formula	space group	system	theory	remark	result
CdHg2Te3	Pm	Ga_Hg (site 3 of 4), 1 in every 8 substituted	SCAN+rVV10	doubtful: it includes the strain energy of another functional's geometry	substitutional energy 0.20 eV
NiO2	R-3m	2D sheet, 1L	LDA	-	cleavage energy 0.29 J m-2
chalcopyrite MgSiAs2	I-42d	Au substituting for Si, 10% Au	r²SCAN+D3(BJ)-ATM	doubtful: the moment doesn't fit the electron count, so bands are partly filled on this k-mesh	net spin magnetic moment per cell 0.751 μB; largest on-site spin moment 0.098 μB
Ca2LaN2	R-3m	Va_Ca^0, 35-atom supercell	r²SCAN+D4+SOC	-	near-Fermi-level density of states (DOS, window half-width ≈ 0.4 eV) 0.174 states/eV per atom
Ta3WMn2	P4/mmm	(110)-oriented surface, 8.7-Å-thick slab	LDA	-	WF 4.55 eV
AgIn3P2Te2	P-4m2	Sb_In (next to 2 P and 2 Te), 1 in every 12 substituted	r2SCAN	-	lattice parameter a 4.344 Å; cell length c 12.73 Å; average distance from the dopant site to its 4 nearest neighbors 2.844 Å; relative change in mean atomic volume 1.327 %
Li3NdBi2	P-3m1	(10-10)-oriented surface, 4.0-Å-thick slab	rMS-RPBEl	-	WF 2.98 eV
AuCuSn2	P1	Cu_i^0, 24-atom cell, μi = μi(pure element)	HSE06	doubtful: it includes the strain energy of another functional's geometry	formation enthalpy 0.09 eV